DFT results

At the DFT-HSE06 level, RbTlI3Br (I4mm, tetragonal) shows a calculated minimum direct band gap of 2.61 eV.